Calculations on InGa4AlSb6 (No. 8) ((001) in-plane biaxial strain of -3%) with r²SCAN yield a strain energy per atom of 17.58 meV atom⁻¹ and an avg. in-plane stress (+ = tension) of -3.193 GPa.
With r²SCAN, we obtain for thortveitite-type Y2Si2O7 (+2.25% shear, axes [010] and [100]) (remark: doubtful: it includes the strain energy of another functional's geometry) a strain energy per atom of 1.123 meV atom⁻¹.
Calculations on szomolnokite (H2FeSO5) (C2/c) (+1.5% shear strain between [100] and [010]) with SevenNet-0 (machine-learned potential) (remark: not the ground state) yield a strain energy per atom of 0.175 meV atom⁻¹ and a shear stress component of 0.354 GPa.
With GFN1-xTB (tight binding), we obtain for Sn5Si7 (No. 156) ((10-10) in-plane biaxial strain of -0.8%) a strain energy per atom of 1.151 meV atom⁻¹ and an avg. in-plane stress (+ = tension) of -0.893 GPa.
With GGA-PBEsol, we obtain for Sc2Ni2SnS (R3m) (+1% biaxial strain in the (0001) plane) a strain energy per atom of 1.923 meV atom⁻¹ and an avg. in-plane stress (+ = tension) of 1.962 GPa.
With PET-MAD-S 1.6 (machine-learned potential), we obtain for wurtzite ZnTe (No. 186) ((0001) in-plane biaxial strain of -1.5%) a strain energy per atom of 4.205 meV atom⁻¹ and an avg. in-plane stress (+ = tension) of -1.612 GPa.
Calculations on Zr5CuSn3 (P63/mcm) (+3% uniaxial strain along [0001]) with PET-OMat-S (machine-learned potential) yield a strain energy per atom of 8.551 meV atom⁻¹ and a longitudinal stress in uniaxial tension (+) or compression (−) of 4.383 GPa.
With EAM (force field), we obtain for cubic Laves phase TaCo2 (+3.6% axial strain along [001] at fixed cross-section) a strain energy per atom of 13.24 meV atom⁻¹ and a longitudinal stress in uniaxial tension (+) or compression (−) of 8.755 GPa.
With GGA-PBE, we obtain for TaWAl10 (P312) (+1.2% uniaxial strain along [11-20]) a strain energy per atom of 1.300 meV atom⁻¹ and a longitudinal stress in uniaxial tension (+) or compression (−) of 2.185 GPa.
With PBE+D3(BJ), we obtain for alpha-HgI2 ((001) in-plane biaxial strain of -2.4%) a strain energy per atom of 3.075 meV atom⁻¹ and an avg. in-plane stress (+ = tension) of -0.531 GPa.
With PET-OMat-S (machine-learned potential), we obtain for ordered Hf0.5Zr0.5N (No. 187) (+1.6% uniaxial deformation along [1-100]) a strain energy per atom of 3.576 meV atom⁻¹ and a longitudinal stress in uniaxial tension (+) or compression (−) of 6.049 GPa.
With PET-OMAD-S (machine-learned potential), we obtain for RbNaCO3 (No. 156) (-1% uniaxial deformation along [0001]) a strain energy per atom of 0.150 meV atom⁻¹ and a longitudinal stress in uniaxial tension (+) or compression (−) of -0.302 GPa.